compound	case	functional	remark	decadic logarithm of the ZPVE-corrected rate constant of the reverse reaction in s⁻¹ at 125 °C	decadic logarithm of the ZPVE-corrected rate constant of the reverse reaction in s⁻¹ at 400 °C
Si dangling bond (backed by three N) near the interface of SiO2 on Si3N4	2.0 Å into the amorphous Si3N4 from interface 1, total charge 0, reaction: Si-H → bare Si + H on a nearby anion	RPBE + transition-state theory with a kT/h prefactor	one path at one site in one model; the products have a lower arrangement; not checked against measurements	-1.8	4.5
oxygen vacancy near the SiO<sub>2</sub>/Si(001) interface	0.0 Å into the Si from interface 1, total charge 0, reaction: Si-Si + H2 → Si-H + H-Si	RPBE + transition-state theory with a kT/h prefactor	one path at one site in one model; the products have a lower arrangement; not checked against measurements	-3.6	3.4
an N dangling bond (backed by two Si) near the interface of Si3N4 on Si(001)	4.3 Å into the amorphous Si3N4 from interface 2, total charge 0, reaction: N• + H2 → N-H + H	r2SCAN+rVV10 + transition-state theory with a kT/h prefactor	one path at one site in one model; not checked against measurements	7.4	9.9
Si dangling bond backed by two Si and one Ge near the interface of the HfO<sub>2</sub>/SiO<sub>2</sub> stack on Si<sub>0.75</sub>Ge<sub>0.25</sub>(001) strained to Si	0.4 Å into the Si0.75Ge0.25 from interface 1, the upper (001) face of Si0.75Ge0.25 against SiO2, total charge 0, reaction: Si-H → bare Si + H in a nearby bond	HSE06 + transition-state theory with a kT/h prefactor	one path at one site in one model; the products have a lower arrangement; this method missed its lab check	5.7	8.9
O vacancy near the interface of La-doped HfO2/SiO2 on Si(001)	4.8 Å into the amorphous HfO2 from interface 2, the first interface of SiO2 with HfO2, total charge +1, reaction: H in the O vacancy → the vacancy + H on a nearby anion	HSE06 + transition-state theory with a kT/h prefactor	one path at one site in one model; the products have a lower arrangement; not checked against measurements	6.9	9.6
missing O atom near the interface of amorphous Al<sub>2</sub>O<sub>3</sub> with amorphous InGa<sub>3</sub>Zn<sub>2</sub>O<sub>8</sub>	0.8 Å into the amorphous InGa3Zn2O8 from interface 2, total charge +2, reaction: H in the O vacancy + H on a nearby anion → the vacancy + H2	HISS + transition-state theory with a kT/h prefactor	one path at one site in one model; not checked against measurements	-3.1	3.7
gallium dangling bond back-bonded to three nitrogen atoms near the interface of Al<sub>2</sub>O<sub>3</sub> with the (0001) surface of Al<sub>0.25</sub>Ga<sub>0.75</sub>N	0.9 Å into the Al0.25Ga0.75N from interface 1, the Ga face, (0001), of Al0.25Ga0.75N against Al2O3, total charge 0, reaction: Ga-H + HF → Ga-F + H2	RPBE + transition-state theory with a kT/h prefactor	one path at one site in one model; an end point may not be fully relaxed; the products have a lower arrangement; not checked against measurements	3.0	7.3
Ga dangling-bond centre with two As and one O neighbours near the interface of Al<sub>2</sub>O<sub>3</sub> and cation-terminated In<sub>0.5</sub>Ga<sub>0.5</sub>As(001)	0.5 Å into the In0.5Ga0.5As from interface 2, the lower cation-terminated (001) face of In0.5Ga0.5As against Al2O3, total charge 0, reaction: Ga• + HCl → Ga-Cl + H	LC-ωPBE + transition-state theory with a kT/h prefactor	one path at one site in one model; the dangling bond's spin starts on another atom; the released atom ends up bonded, not free; the products have a lower arrangement; not checked against measurements	-5.8	2.1
N_2O≡Si dangling bond near the Si(001)/Si<sub>2</sub>N<sub>2</sub>O interface	3.5 Å into the amorphous Si2N2O from interface 1, total charge 0, reaction: Si• + HCl → Si-Cl + H	HSE06 + transition-state theory with a kT/h prefactor	one path at one site in one model; an end point may not be fully relaxed; more than one step, with one saddle converged; the products have a lower arrangement; not checked against measurements	11.0	12.0
regular homopolar Si-Si bond near the Si<sub>4</sub>O<sub>5</sub>N<sub>2</sub>/Si(001) interface	1.0 Å into the Si from interface 1, total charge +1, reaction: among the atoms of Si-H-Si, a step that breaks Si-H and Si-H and forms Si-Si and O-H	HSE06 + transition-state theory with a kT/h prefactor	one path at one site in one model; a more direct path may be much lower; the products have a lower arrangement; not checked against measurements	6.1	9.1
regular near-interface Si–Si bond in SiO<sub>2</sub>/Si<sub>0.75</sub>Ge<sub>0.25</sub>(001) (Si<sub>0.75</sub>Ge<sub>0.25</sub> pseudomorphic to Si)	1.6 Å into the Si0.75Ge0.25 from interface 1, total charge 0, reaction: Si-Si + H2 → Si-H + H-Si	HISS + transition-state theory with a kT/h prefactor	one path at one site in one model; not checked against measurements	-9.9	-0.3
missing O atom near the interface of amorphous HfO<sub>2</sub> with amorphous InGaZn<sub>4</sub>O<sub>7</sub>	1.8 Å into the amorphous InGaZn4O7 from interface 1, total charge 0, reaction: the O vacancy + H2 → 2 H on its cations	RPBE + transition-state theory with a kT/h prefactor	one path at one site in one model; more than one step, with one saddle converged; not checked against measurements	3.8	7.7
a Si dangling bond (backed by two C and one N) near the interface of nitrided SiO2 on 4H-SiC(11-20)	0.6 Å into the 4H-SiC from interface 1, total charge 0, reaction: Si• + HF → Si-F + H	r2SCAN + transition-state theory with a kT/h prefactor	one path at one site in one model; the products have a lower arrangement; not checked against measurements	-1.3	4.7
N vacancy near the Si<sub>3</sub>N<sub>4</sub>/polar-GaN interfaces	3.9 Å into the GaN from interface 1, the Ga face, (0001), of GaN against Si3N4, total charge +1, reaction: the N vacancy + H2 → 2 H on its cations	HISS + transition-state theory with a kT/h prefactor	one path at one site in one model; not checked against measurements	-17.6	-4.9
an O vacancy near the interface of amorphous HfO2 on amorphous In2O3	0.3 Å into the amorphous In2O3 from interface 2, total charge 0, reaction: the O vacancy + H2 → 2 H on its cations	HSE06 + transition-state theory with a kT/h prefactor	one path at one site in one model; not checked against measurements	2.6	7.1
O-vacancy defect near the interface of an amorphous SiO<sub>2</sub> film on amorphous InGaZnO<sub>4</sub> (model #2)	0.5 Å into the amorphous SiO2 from interface 2, total charge +1, reaction: H in the O vacancy → the vacancy + H on a nearby anion	r2SCAN + transition-state theory with a kT/h prefactor	one path at one site in one model; the products have a lower arrangement; the end differs between HSE06 and r2SCAN; not checked against measurements	6.0	9.0